DFT results

the filling of voids (r2SCAN+rVV10) predicts that Cs2Ag2ZrTe4 [C222] (element: H) has an inserted H per f.u. of 4.